{"formula": "BaCaCdPAs (110)", "sg": "Cmc21", "case": "12.7-Å-thick slab", "xc": "HSE12s", "remark": "doubtful: it includes the strain energy of another functional's geometry", "surface energy γ [J m⁻²]": 0.88}
{"formula": "La3Bi2S", "sg": "P-3m1", "case": "Se(S) center, 1 out of 4", "xc": "r2SCAN", "DOS within ~0.4 eV of E_F [states/eV per atom]": 0.355}
{"formula": "Ga2MnWO8", "sg": "Cmmm", "xc": "MACE-MPA-0 (machine-learned potential)", "remark": "without LO-TO splitting", "maximum zone-center phonon frequency (no LO-TO splitting) [cm^-1]": 795}
{"formula": "ordered In0.5Ga0.5Se", "sg": "Pmm2", "xc": "HSE06+D3(BJ)", "calculated largest gap near E_F [eV]": 1.416, "calculated energy gap between occupied and unoccupied states [eV]": 1.416}
{"formula": "W2Fe3P (10-10)", "sg": "P63/mmc", "case": "4.1-Å-thick slab", "xc": "HSE06", "DOS within ~0.2 eV of E_F [states/eV per atom]": 0.370, "spin polarisation near the Fermi level [%]": -2.30, "max. atomic spin moment m_s [μB]": 3.185}
{"formula": "orthorhombic copper zinc silicon selenide", "case": "Sb(Cu) center, 1 out of 8", "expt.": "undoped Cu2ZnSiSe4 (wurtz-stannite, Pmn21): band gap = 2.2 eV (indirect, E parallel to c, extrapolated to 0 K)", "xc": "DD-r2SCANH", "calculated largest gap near E_F [eV]": 1.191, "calculated energy gap between occupied and unoccupied states [eV]": 1.191}
{"formula": "ordered Ga0.25Al0.75As0.25P0.25Sb0.5", "sg": "Cm", "xc": "LDA", "polycrystalline longitudinal sound velocity [km s⁻¹]": 5.270, "isotropic aggregate V_S [km s⁻¹]": 3.014, "θ_D from elastic constants [K]": 343.2}
{"formula": "SrMgP2O7 (strontium magnesium pyrophosphate)", "sg": "C2", "xc": "AM05", "formation enthalpy [eV atom⁻¹]": -2.72}
{"formula": "AlB2-type NbB2", "sg": "P6/mmm", "case": "As substituting for Nb, 1 in 8", "xc": "HSE06", "DOS within ~0.4 eV of E_F [states/eV per atom]": 0.269}
{"formula": "SrLaAsS", "sg": "R3m", "xc": "PBEsol", "θ_D from elastic constants [K]": 294.4}
{"formula": "Pt4Ag", "sg": "C2/m", "xc": "r2SCAN", "bulk modulus K [GPa]": 229}
{"formula": "KNOF2", "sg": "Pnma", "xc": "SevenNet-0 (machine-learned potential)", "remark": "doubtful: it relaxed to a cell whose proportions differ from the given one's by over 8%", "formation enthalpy [eV atom⁻¹]": -1.38}
{"formula": "Ti4In2C (001)", "sg": "I41/amd", "case": "12.7-Å-thick slab", "xc": "PBEsol", "DOS within ~0.2 eV of E_F [states/eV per atom]": 1.000}
{"formula": "In6GaAs7", "sg": "I-4m2", "case": "neutral V(As) center (site 2 of 4), 28-atom supercell, referenced to the pure elements", "xc": "PET-MAD-S 1.6 (machine-learned potential)", "E_f [eV]": 2.60}
{"formula": "YSc2In2N5", "sg": "C2/m", "xc": "PBEsol", "formation enthalpy [eV atom⁻¹]": -1.13}
{"formula": "V2WB6", "sg": "P6/mmm", "xc": "r2SCAN", "formation enthalpy [eV atom⁻¹]": -0.54}